Within HSE06 hybrid DFT, Al2Co2Ge in P-3m1, #164 is found to have a density of states within about 0.2 eV of the Fermi energy of 0.434 states/eV per atom, a polycrystalline shear modulus in the Voigt-Reuss-Hill approximation of 100.5 GPa, a VRH Young's modulus of 251.9 GPa, an elastic constant C11 of 303.9 GPa, an elastic constant C12 of 127.2 GPa and an elastic constant C13 of 89.60 GPa.
Ir2ScTi in Cmmm, #65 was studied in r2SCAN meta-GGA, where its density of states within about 0.2 eV of the Fermi energy equals 0.546 states/eV per atom, its average band velocity magnitude at EF equals 4.720 10⁵ m/s, its ħω_p (directional average) equals 5.019 eV and its orientationally averaged ρλ figure of merit equals 10.81 10⁻¹⁶ Ω m².
Within rVV10, SrSnP in P4/nmm is found to have a density of states within about 0.2 eV of the Fermi energy of 0.284 states/eV per atom.
Within r2SCAN+rVV10, Ge2SSeTe2 in P3m1, #156 (constrained to the Hf2SSeTe2 lattice) is found to have a density of states within about 0.2 eV of the Fermi energy of 0.685 states/eV per atom.
AlGa3Y4 in P4/mmm, #123 was studied in HSE06 hybrid DFT, where its density of states within about 0.2 eV of the Fermi energy equals 0.369 states/eV per atom.
CoGa3Y2 in Cm, #8 was studied in r2SCAN+rVV10, where its density of states within about 0.2 eV of the Fermi energy equals 0.666 states/eV per atom.
Within SCAN, AlInMg2Sr in I4mm, #107 is found to have a density of states within about 0.2 eV of the Fermi energy of 0.517 states/eV per atom.
Within SCAN, Ir7Zn in Fm-3m (remark: doubtful) is found to have a density of states within about 0.2 eV of the Fermi energy of 0.696 states/eV per atom.
Ge2MoSi2Ta in Amm2, #38 was studied in AM05, where its density of states within about 0.2 eV of the Fermi energy equals 0.279 states/eV per atom.
OTa6 in C2/m, #12 (-1.2% (001) biaxial strain) was studied in HSE12s+SOC, where its density of states within about 0.2 eV of the Fermi energy equals 0.411 states/eV per atom, its elastic strain energy equals 5.629 meV/atom and its avg. in-plane stress (+ = tension) equals -4.735 GPa.
Au5Mn in Cmmm, #65 (constrained to the MnPd5 lattice) was studied in HSE03, where its density of states within about 0.2 eV of the Fermi energy equals 0.278 states/eV per atom, its spin polarization ratio near the Fermi energy equals -11.74 % and its maximum atom-resolved spin moment equals 4.435 Bohr magnetons.
Co2Si in P-62m was studied in HSE06 hybrid DFT, where its density of states within about 0.2 eV of the Fermi energy equals 0.162 states/eV per atom, its spin polarization ratio near the Fermi energy equals -22.26 % and its maximum atom-resolved spin moment equals 1.486 Bohr magnetons.
HfMnRhRu in F-43m, #216 was studied in PBEsol+SOC, where its density of states within about 0.2 eV of the Fermi energy equals 0.726 states/eV per atom, its maximum atom-resolved spin moment equals 3.579 Bohr magnetons and its largest orbital moment magnitude on any atom equals 0.031 Bohr magnetons.
HfIn4Ta in P4/mmm, #123 (+2% biaxial strain parallel to (001), zero out-of-plane strain) was studied in r2SCAN meta-GGA, where its density of states within about 0.2 eV of the Fermi energy equals 0.493 states/eV per atom, its elastic strain energy equals 10.81 meV/atom and its avg. in-plane stress (+ = tension) equals 3.696 GPa.
tetragonal GaMn3 (-1% [001] uniaxial strain) was studied in DFT (PBEsol), where its density of states within about 0.2 eV of the Fermi energy equals 0.876 states/eV per atom, its average band velocity magnitude at EF equals 2.769 10⁵ m/s, its spin polarization ratio near the Fermi energy equals -48.05 %, its maximum atom-resolved spin moment equals 2.547 Bohr magnetons, its elastic strain energy equals 0.471 meV/atom and its uniaxial stress (tension positive) equals -0.977 GPa. Experiment gives unstrained GaMn3 (D0_22, I4/mmm) an ordered moment of 3.29 μB (for Mn, 2b site, total magnitude, tilted 21 deg from c-axis, neutron diffraction).
Al6CoLa in P4/mmm, #123 was studied in DFT-LDA, where its density of states within about 0.2 eV of the Fermi energy equals 0.412 states/eV per atom.
D022 MoNi3 was studied in r2SCAN meta-GGA, where its density of states within about 0.2 eV of the Fermi energy equals 0.718 states/eV per atom, its average band velocity magnitude at EF equals 3.227 10⁵ m/s, its polycrystalline shear modulus in the Voigt-Reuss-Hill approximation equals 103.0 GPa, its VRH Young's modulus equals 272.3 GPa, its elastic constant C11 equals 343.4 GPa and its elastic constant C12 equals 226.6 GPa.
Within rev-vdW-DF2, ScTaB4 in P6/mmm (on the lattice of ScVB4) is found to have a density of states within about 0.2 eV of the Fermi energy of 0.142 states/eV per atom.
Within AM05, Fe2MnSi in Fm-3m, #225 (-1.5% [001] uniaxial strain) is found to have a density of states within about 0.2 eV of the Fermi energy of 0.970 states/eV per atom, an average band velocity magnitude at EF of 1.353 10⁵ m/s, a spin polarization ratio near the Fermi energy of 97.11 %, a maximum atom-resolved spin moment of 2.437 Bohr magnetons, an elastic strain energy of 0.532 meV/atom and a uniaxial stress (tension positive) of -1.625 GPa.
Within vdW-DF3-opt1, NbCuZn in P-6m2 (on the lattice of NbIrZn) is found to have a density of states within about 0.2 eV of the Fermi energy of 0.669 states/eV per atom and an average band velocity magnitude at EF of 3.220 10⁵ m/s.
rutile MoO2 in P4_2/mnm, #136 was studied in TM, where its density of states within about 0.2 eV of the Fermi energy equals 0.232 states/eV per atom, its spin polarization ratio near the Fermi energy equals 92.91 % and its maximum atom-resolved spin moment equals 1.806 Bohr magnetons.
Within MS2, GaSb3STe5 in R3m is found to have a density of states within about 0.2 eV of the Fermi energy of 0.137 states/eV per atom.
InNi3 in P6_3/mmc, #194 was studied in HSE06 hybrid DFT, where its density of states within about 0.2 eV of the Fermi energy equals 0.380 states/eV per atom, its spin polarization ratio near the Fermi energy equals -34.86 % and its maximum atom-resolved spin moment equals 0.669 Bohr magnetons.
Within r2SCAN meta-GGA, OSn2Ti6 in P-3m1, #164 is found to have a density of states within about 0.2 eV of the Fermi energy of 0.847 states/eV per atom.